Calculated properties

a (111̄)-oriented AgInTeSe surface in Cc (Se-terminated, with In beneath, from the bulk band edges) was studied in HSE06, where its EA equals 4.8 eV.
Within HSE06, a (101̄1)-oriented TlBiTe₂ surface in R3̄m (terminated by a half layer of Tl, with Te beneath, from the bulk band edges) is found to have an EA of 4.0 eV.
Within HSE06, a (201̄)-oriented Bi₂MgO₄ surface in C2/m (Bi-terminated, with O beneath, from the bulk band edges) is found to have an EA of 2.5 eV.
Within r2SCAN+rVV10, a (112̄)-oriented Ag₂CdSnSeS₃ surface in Cm (Ag-terminated, with S beneath, from the bulk band edges) is found to have an EA of 5.3 eV.